Calculated properties

## dissociation of aqueous [In(C2H3O2)(H2O)5]²⁺ into [In(C2H3O2)(OH)(H2O)4]⁺ and H⁺, ligand, in any protonation state: acetate
LC-ωPBE-D3(BJ)/SMD//B3LYP-D4 with no outer waters and a literature proton hydration energy results
remark: the same calculation in ωB97M-V/SMD missed its lab check; the method's mean absolute error on like measurements is 4.1 log units
pKa at 25 °C: 2.9

## aqueous oxidation of the Si-Si bond of SiH(SiH3)2-SiH3 (a cluster model of silicon) by H2O2 with F⁻, 3 further explicit waters, etchant at 1 mol/L, its parts already together, multistep oxidation
r²SCAN-D4/SMD//B3LYP-D4 results
remark: this method missed its lab check
Gibbs energy barrier at 25 °C (largest rise from the reactants or any minimum reached first): 65.1 kJ/mol
log10 of the Eyring rate per bond in s⁻¹ (25 °C, 1 mol/L of preassociated etchant): 1.4

## dissociative electron attachment to gas-phase Mo(CO)2(PH3) yielding rearranged Mo(CO)(PH3)⁻ and CO
CCSD(T)//ωB97X-D3(BJ) results
remark: not checked against measurements; some of this molecule's thresholds have a large triples correction
thermochemical threshold energy at 0 K: 0.18 eV

## reaction Zr(N(CH3)2)* → Zr* + N(CH3)2* on Si-terminated ZrSi2(021) (axes c < a < b)
r²SCAN+rVV10//rev-vdW-DF2 results
remark: this method puts whole depositions too far uphill
reaction energy (each species adsorbed separately): 0.03 eV

## ZnO (P63mc) with I on 6.25% of the O sites (2.6×10²¹ cm⁻³), periodic array of neutral dopants, at the undoped r2SCAN lattice, no spin-orbit coupling
TASK on r²SCAN geometries results
remark: not checked against measurements
Fermi level above the conduction band edge (undoped host with as many electrons in jellium): 1.741 eV

## gas-phase TS for protolytic formation of W(NH2NH)Cl4 from WCl5 and N2H4 with release of HCl, doublet path, step 2 of 2
ωB97X-D3(BJ) results
magnitude of the imaginary frequency: 337 cm-1
Cl-H distance (additional bond between the two reactants): 2.27 Å
Cl-H Mayer bond order (additional bond between the two reactants): 0.14
total Hirshfeld charge on the first reactant's atoms: -0.37 e
net spin population on the first reactant's atoms: 0.96

## methylated amorphous SiO2 (a model of SiOCH), with 2.8 Si-CH3 and 1.4 OH per nm², reaction [C4H11O3Si]* + Ru(tmm)(CO)3 → [C4H11O3Si]Ru(tmm)(CO)2* + CO (Ru(tmm)(CO)3 = tricarbonyl(trimethylenemethane)ruthenium) at a full inhibitor layer of butyltrihydroxysilane (bound by Si(nBu)(OH)3 → SiC4H11O3* + H*; 2.8 per nm²), less one molecule per cell,, 1.45 nm² cell
ωB97M-V//r²SCAN+rVV10 results
remark: not checked against measurements; one patch of a glass that a learned potential made; the slab may have a lower form
reaction energy (from the separated reactants to the adsorbed products): 0.49 eV
reaction energy (from the separated reactants to the separated products): 0.63 eV

## surface step CHCHCHCHCCHC* + O* → CCHCHCHCCHC* + OH* on the (111) face of nickel
harmonic transition-state theory on r²SCAN+rVV10//rev-vdW-DF2 results
remark: the same calculation in rev-vdW-DF2 missed its lab check on barriers
log10 of the forward rate constant in s⁻¹ (200 °C, per site at unit coverages): 2.5
log10 of the forward rate constant in s⁻¹ (300 °C, per site at unit coverages): 4.4
log10 of the forward rate constant in s⁻¹ (400 °C, per site at unit coverages): 5.8
log10 of the backward rate constant in s⁻¹ (300 °C, per site at unit coverages): 3.8

## bare GaN(11-20), reaction N2H4(g) → N2H3* + H* (dissociative adsorption; N2H3 goes to the Ga atom and H to the N atom) at two bonded surface atoms (bare Ga and bare N), 1.14 nm² cell
HSE06-D3(BJ)//r²SCAN+rVV10 results
remark: r2SCAN+rVV10 missed its lab check on barriers
activation barrier (from the adsorbed state): 1.64 eV
transition-state energy (relative to the separated reactants): -0.40 eV
reverse barrier: 1.61 eV

## ScPdZn [Cmcm], r2SCAN structure, axes a < c < b
hybrid DFT (HSE06) results
ballistic conductance per area (across the (111) plane): 0.626 ×10¹⁵ S/m²

## one Y atom on free-standing monolayer 1H-MoS2 with O in place of one S of the upper face
HSE06+rVV10 on r²SCAN+rVV10 geometries results
remark: the same calculation in r2SCAN+rVV10 missed its lab check
binding energy (at its deepest site, against the free atom, positive if bound): 4.26 eV
energy relative to the free atom (at the transition state for passing through): 0.14 eV
energy relative to an adatom on the pristine sheet (at its deepest site): -1.67 eV
energy relative to an adatom on the pristine sheet (at the transition state for passing through): 2.73 eV

## TiO2 in the rutile structure with Ti partially replaced by Al and Ta (1 and 1, respectively, in 8 formula units), lowest arrangement found, (110) film clamped to the lattice of IrO2, space group Cm, the ideal rutile cell's axes a ≤ b, single domain at 0 K and fixed strain
DFT (PBEsol) results
remark: the same calculation in r2SCAN+rVV10 missed its lab check; for one orientation of the dopants; the cell is polar, so this may be a frozen ferroelectric's response; undoped rutile TiO2 comes out much too soft
lowest principal static permittivity: 71.6
middle principal static permittivity: 199
highest principal static permittivity: 300

## fluorite CoSi2 Σ17 (1 -5 5)/(-7 -1 1) asymmetric 61.9° grain boundary doped with interstitial carbon, site ranked 76 of 107 from the most stable by a learned potential, 0.99 solute atoms per nm²
PBEsol + Landauer transport results
remark: the same calculation in r2SCAN missed its lab check on pure metals' clean boundaries; may depend on the cell's size; may not be converged
specific resistance added to the clean boundary's: 0.080 fΩ m²
specific resistance: 2.94 fΩ m²
mean electron reflection probability (incident from the (1 -5 5) grain): 70.3 %
mean electron reflection probability (incident from the (-7 -1 1) grain): 70.1 %
Landauer conductance per area: 0.2392 ×10¹⁵ S/m²

## free-standing Hf0.5Zr0.5O2 slab (parent phase: polar orthorhombic Pca21, orientation: (111), cation layers: 5), polar axis c, Hf and Zr in alternate planes, with 1 × (F⁻ added on the positive face and O replaced by F on the negative face) per 45 Å² cell
r²SCAN+rVV10 results
remark: not checked against measurements
surface energy (mean of both faces, relative to the crystal and free HF and H2O at 0 K): 1.1 J/m2
energy relative to the bulk monoclinic (P21/c) phase and free HF and H2O at 0 K: 337.9 meV per cation
energy of the crystal that it was cut from relative to the bulk monoclinic (P21/c) phase: 38.7 meV per cation
energy change from the bare film (per pair of charges put on the faces, taking up HF and giving off H2O, negative if favorable): -3.433 eV
vacuum level at the polarization's positive face minus that at its negative face: 0.49 eV
change in ionisation energy from the bare film (from the bulk band edge, mean of both faces): 0.12 eV

## gaseous BCl3(OH2)⁺, doublet, cation of: aquatrichloroboron
ωB97X-D3(BJ) results
zero-point energy: 0.915 eV
lowest harmonic wavenumber: 160 cm-1
highest harmonic wavenumber: 3787 cm-1

## defect complex of an oxygen vacancy and an added fluorine atom near the a-Al2O3/a-In3GaZn2O8 heterointerface, 5.2 Å into the amorphous Al2O3 from interface 1
HISS results
remark: one site in one model; a nearby site is lower; a lower state of another sort isn't counted; a lower structure may be missing; not checked against measurements
passivation reaction energy (negative if exothermic) exchanging atoms with F2 molecules (Fermi level at mid-gap of amorphous In3GaZn2O8): -3.78 eV
passivation reaction energy (negative if exothermic) from HF, releasing 1/2 H2 (Fermi level at mid-gap of amorphous In3GaZn2O8): -0.74 eV

## clean Si(001)-(2×1) surface, reaction PH3(g) → PH2* + H* (dissociative adsorption; PH2 goes to the Si atom and H to the Ga atom) at the two atoms of one dimer (bare Si and bare Ga), 2.36 nm² cell
r²SCAN+rVV10 results
remark: the adsorbed state is at another site
zero-point correction to the activation barrier (from the adsorbed state): -0.14 eV
zero-point correction to the adsorption energy before reaction: 0.09 eV

## reaction Mo((CH3)3CN)(N(CH3)2)2* → Mo(N(CH3)2)2* + (CH3)3CN* on Mo/N-terminated β-Mo2N(001)
harmonic transition-state theory on optB88-vdW//rev-vdW-DF2 results
remark: the same calculation in rev-vdW-DF2 missed its lab check on barriers; the program warned about an electronic state; the barrier may be too low, as DFT didn't follow the whole path
log10 of the forward rate constant in s⁻¹ (200 °C): 2.8
log10 of the forward rate constant in s⁻¹ (300 °C): 4.6
log10 of the forward rate constant in s⁻¹ (400 °C): 5.9
log10 of the backward rate constant in s⁻¹ (300 °C, per site at unit coverages): 3.2

## amorphous In-Ga-Zn-O (In:Ga:Zn = 5:1:3), O atom (bonded to 1 In and 3 Zn; 3.74 Å from the defect) at interstitial H (charge +1; as a hydroxyl; nearest metals Zn at 2.3 Å, In at 2.6 Å, In at 2.7 Å, In at 2.8 Å and In at 2.9 Å)
LAK on r²SCAN geometries results
remark: such values missed their lab check; a learned potential made the glass; the sign means little, as η is near 1
quadrupole coupling C_Q of ¹⁷O: -1.94 MHz

## the reaction Ir(CO)3* → Ir(CO)2* + CO* on Ir(111)
r²SCAN+rVV10//rev-vdW-DF2 results
remark: the same calculation in rev-vdW-DF2 missed its lab check
activation barrier from the adsorbed reactant: 0.08 eV

## unsaturated bond on a Ge atom bonded to three other Ge atoms, close to the interface of GeO2 on Ge(001), 0.9 Å into the Ge from interface 1, total charge +1, reaction: Ge-H + H in a bond of the channel → bare Ge + H2
r²SCAN + transition-state theory with a kT/h prefactor results
remark: one path at one site in one model; an end point may not be fully relaxed; more than one step, with one saddle converged; the reactants have a lower arrangement; a lower spin state wasn't relaxed; not checked against measurements
log10 of the zero-point-corrected forward rate per second (at 125 °C): 0.9
log10 of the zero-point-corrected forward rate per second (at 400 °C): 6.0

## amorphous In-Ga-Zn-O (In:Ga:Zn = 4:2:3), O atom (bonded to 1 In and 2 Zn; 3.48 Å from the defect) at an O vacancy holding two H (charge 0; as two H on metals; the missing O was bonded to 2 In and 2 Ga; nearest metals Ga at 1.7 Å, Ga at 2.2 Å, In at 2.4 Å, In at 2.4 Å and Zn at 3.6 Å)
DFT (r2SCAN) results
remark: not checked against measurements; a learned potential made the glass; with the core hole its sign may differ
initial-state O 1s binding-energy shift (relative to its element's mean in the defect-free film): -0.64 eV
initial-state O 1s binding-energy shift (relative to the same atom without the defect): 0.06 eV

## protonic defect (H⁺ bound to O) at the 180° domain wall parallel to (21-30) in wurtzite ZnO, an IDB* with a kink every 2½ cells, whose step moves those kinks, charge +1, one defect per 89 Å² of wall
r²SCAN on r²SCAN+rVV10 geometries results
remark: not checked against measurements; the defect partly reverses its neighbours; uncorrected for its images' field, which can attract the wall
barrier for the wall to step through the defect (easier direction): 0.594 eV
barrier for the wall to step through the defect (harder direction): 0.596 eV
highest overall climb for the wall to pass the defect (easier direction): 0.863 eV
highest overall climb for the wall to pass the defect (harder direction): 0.909 eV

## appearance of Cl⁺ from gaseous LaCl2(NCO) under electron impact (co-products: LaCl(NCO) + 2 e⁻)
B2GP-PLYP-D3(BJ)//ωB97X-D3(BJ) results
remark: not checked against measurements
thermochemical threshold energy at 0 K: 18.15 eV

## wurtzite CdSe, Zn at an interstitial site (Zn_i)
DD-RSH-CAM results
remark: the guest may have taken a host atom's site
distance from the Zn atom to its nearest neighbour, Se (charge +2): 2.41 Å

## 4H-SiC, S replacing Si (S_Si), in its lowest form at each charge
hybrid DFT (HSE06) results
remark: the same atoms are lower as another defect; not checked against measurements
relaxation volume (charge +1, Fermi level at the valence band top): 1.5 Å³
relaxation volume (charge +1, Fermi level at the conduction band bottom): 1.9 Å³
slope of the formation energy with tensile biaxial strain in the (001) plane (charge +1, Fermi level at the valence band top): -123 meV/%
slope of the formation energy with tensile strain under uniaxial stress along [100] (charge +1, Fermi level at the valence band top, minimum over orientations): -81 meV/%
slope of the formation energy with tensile strain under uniaxial stress along [100] (charge +1, Fermi level at the valence band top, maximum over orientations): 17 meV/%

## a-Al2O3 with a surface OH coverage of 7.2 per nm², reaction [C4H4N]* + MoO2Cl2 → Cl* + [C4H4N]MoO2Cl at a full inhibitor layer of pyrrole (bound by pyrrole + OH* → C4H4N* + H2O; 2.7 per nm²), less one molecule per cell,, 1.11 nm² cell, gas at 10 Pa
transition-state theory on rev-vdW-DF2//r²SCAN+rVV10 results
remark: not checked against measurements; from a constrained structure, not a true saddle; one patch of a glass that a learned potential made; the slab has a lower form; with estimated vibrations
log10 of the net rate per site in s⁻¹, ignoring competing reactions (250 °C): -2.9
log10 of the net rate per site in s⁻¹, ignoring competing reactions (400 °C): -2.3
log10 of the net rate per site in s⁻¹, ignoring competing reactions (550 °C): -1.9

## gaseous NbBr3, name: niobium tribromide
binary-encounter-Bethe (BEB) theory on Hartree-Fock orbitals with an ωB97M-V threshold results
remark: not checked against measurements; Hartree-Fock's electronic state may differ from DFT's
total electron-impact ionization cross section at 10 eV: 0.195 Å²
total electron-impact ionization cross section at 12 eV: 0.536 Å²
total electron-impact ionization cross section at 15 eV: 3.07 Å²
total electron-impact ionization cross section at 20 eV: 7.32 Å²
total electron-impact ionization cross section at 30 eV: 12.1 Å²
total electron-impact ionization cross section at 50 eV: 15.4 Å²

## AuTlSb [Pna21], r2SCAN structure, axes c < a < b
DFT (r2SCAN) results
remark: without dispersion, so weakly bound layers or chains may lie too far apart
ballistic conductance per area (across the (001) plane): 0.0937 ×10¹⁵ S/m²
ballistic conductance per area (across the (100) plane): 0.0831 ×10¹⁵ S/m²
ballistic conductance per area (across the (010) plane): 0.140 ×10¹⁵ S/m²
ballistic conductance per area (across the (110) plane): 0.0993 ×10¹⁵ S/m²
ballistic conductance per area (across the (101) plane): 0.0959 ×10¹⁵ S/m²
ballistic conductance per area (across the (011) plane): 0.109 ×10¹⁵ S/m²

## gas-phase reaction [In(SiH3)3]2 → 2 In(SiH3)3
a collision-limit estimate on ωB97M-V//PBE0-D3(BJ) results
remark: not checked against measurements; at the collision or kT/h limit
log10 of an upper bound on the high-pressure rate constant in s⁻¹ (400 °C): 13.1

## amorphous InGaZnO4 surface at a coverage of 6.9 OH per nm², C atom (bonded to 3 H and N; one of 2 alike) of intact adsorbed SiH3(NMe2), coverage 0.86 per nm²
r²SCAN ΔSCF on r²SCAN+rVV10 geometries results
remark: not checked against measurements; one small patch, and a learned potential made the glass; the surface is metastable, as it has a lower form; partly dissociated, with a bond stretched by over 18%
core-level C 1s binding-energy shift (relative to C bonded to 3 H and N in gaseous SiH3(NMe2)): -1.04 eV
initial-state part of the C 1s shift (relative to C bonded to 3 H and N in gaseous SiH3(NMe2)): 0.09 eV
final-state (screening) part of the C 1s shift (relative to C bonded to 3 H and N in gaseous SiH3(NMe2)): -1.13 eV

## F_i defect in amorphous In-Ga-Zn oxide, cation ratio In:Ga:Zn = 5:1:6, at a site where it rests at charge -1 as a fluoride ion, with F bonded to Zn at 2.06 Å, Zn at 2.10 Å, Fermi level at the conduction band minimum, against ½F2
DFT (r2SCAN) results
remark: a learned potential made the glass; not checked against measurements; one site in one model
formation energy (charge -1): -2.86 eV